DFT results

According to r2SCAN+rVV10, HF adsorbed on fluorinated bixbyite Y2O3(111), with 9.3 F per nm² (coverage 0.52 per nm², intact) (remark: one of several forms of this termination; at best metastable, as a reacted form is lower in r2SCAN+rVV10) has a shortest F_ads–Y_surf bond distance of 2.40 Å, a shortest hydrogen-to-acceptor distance, F-H···F, with the H from the adsorbate of 1.37 Å and a maximum change in F–H bond length upon adsorption of 0.072 Å.